## Cd4ZnSSe4 (space group R3m), S_Se^× (site 1 of 4), 30-atom simulation cell
GGA-PBEsol results
calculated largest Eg near the Fermi energy: 0.548 eV
calculated energy separation between the highest filled and lowest empty states: 0.548 eV

## Nb2Sn3 (space group Cmce), (001) surface, 7.1 Å film
r²SCAN results
calculated VBM–CBM gap: 0.0 eV

## Hg2Zn2Se3Te (space group P-4m2), neutral Se-on-Te antisite, 32-atom cell
HISS results
remark: doubtful
calculated largest Eg near the Fermi energy: 0.807 eV

## Ru4Ir5 (space group I4/mmm), (110) surface plane, t_film = 11.4 Å
PET-OMAD-S (machine-learned potential) results
surface formation energy: 3.4 J/m^2

## VPd (space group P4/nmm), (100) surface, 9.2 Å film
GGA-PBEsol results
net magnetization: 0.2 μ_B/atom

## PtCu (space group Pmc21), Pd_Pt (next to 9 Cu and 3 Pt), on 1 of 12 sublattice sites
r²SCAN results
a: 3.781 Å
b-axis lattice constant: 8.029 Å
c lattice constant: 5.340 Å
average distance from the dopant site to its 12 nearest neighbors: 2.666 Å
relative change in volume per atom: -0.117 %

## CaCu2Al2 (space group P4/nmm), (100) surface plane, t_film = 8.3 Å
AM05 results
surface formation energy: 1.3 J/m^2

## Zn2AlNO2 (space group Cmc21), (100) surface plane, t_film = 14.2 Å
TM results
ionisation energy: 5.6 eV

## RbMgCl3 (space group Pm-3m), neutral Mg interstitial, 40-atom cell
r²SCAN results
calculated largest Eg near the Fermi energy: 4.141 eV
calculated energy separation between the highest filled and lowest empty states: 0.762 eV

## SrZn2AlSi (space group I4mm), (100) surface plane, t_film = 4.2 Å
r²SCAN results
mean distance to the closest neighbouring atom: 2.635 Å
separation of the film's two opposite outermost atomic planes: 2.371 Å
min. internuclear distance: 2.452 Å

## CsNaCd2Sb2 (space group P-3m1)
LDA results
remark: doubtful: it includes the strain energy of another functional's geometry
formation enthalpy: -0.4 eV atom⁻¹

## pyrite-type magnesium ditelluride, (110) surface plane, t_film = 9.9 Å
HSE06@PBE results
ionisation energy: 5.4 eV

## BaSrAg2Te2F2 (space group P4mm), Cl_F, on 1 of 8 sublattice sites
GGA-PBEsol results
energy of substitution: 2.6 eV

## Sc2GaAlN4 (space group Pm), Cd_Ga, on 1 of 4 sublattice sites
GGA-PBEsol results
net μ_spin per cell: 1 μ_B
max. atomic spin moment ms: 0.208 μ_B

## body-centered tetragonal indium metal, Au_In, on 1 of 32 sublattice sites
GGA-PBEsol results
energy of substitution: 0.0 eV

## CaIn2Bi2 (space group P63/mmc)
HSE results
remark: doubtful: it includes the strain energy of another functional's geometry
formation enthalpy: -0.4 eV atom⁻¹